Simulation summary

Calculations on Y_Si in zinc-blende Si0.5Ge0.5 [F-43m] (an ordered alloy, in its lowest form at each charge) with HSE06 hybrid DFT (remark: it may have changed its form; not checked against measurements) yield a transition level above the valence band top at -2% biaxial strain in the (001) plane in the most favourable orientation (0/-1) of 0.210 eV, a transition level above the valence band top at +2% biaxial strain in the (001) plane in the most favourable orientation (0/-1) of 0.236 eV and a transition level above the valence band top at -1% strain under uniaxial stress along [110] in the most favourable orientation (0/-1) of 0.254 eV.
Calculations on the (H_i + V_Si) complex in diamond cubic Si [Fd-3m] (in its lowest form at each charge) with HSE06 hybrid DFT (remark: the spin is unsure; a charge isn't stable at this strain) yield a transition level above the valence band top at -2% biaxial strain in the (001) plane in the most favourable orientation (0/-1) of 0.954 eV.
With HSE06 hybrid DFT, we obtain for the (B_Si + B_Si) complex in 3C-SiC (in its lowest form at each charge) (remark: it may have changed its form; a charge isn't stable at this strain; not checked against measurements) a transition level above the valence band top at -2% biaxial strain in the (001) plane in the most favourable orientation (0/-1) of 1.113 eV.